Sc₃ZrCo₈ in R3m, rhombohedral, cadmium replacing scandium (next to 12 Co, 1 Sc and 3 Zr), 1 in 9; HSE; electronic DOS in a window of about ±0.4 eV centered on the Fermi energy 0.442 states/eV per atom; spin polarization ratio near the Fermi energy 2.50 %; M_tot per cell 36.31 μ_B; maximum local spin moment 1.963 μ_B
CoPtGe₂ in P2₁/m, monoclinic, ruthenium replacing cobalt, 1 in 8; GGA-PBEsol; electronic DOS in a window of about ±0.4 eV centered on the Fermi energy 0.356 states/eV per atom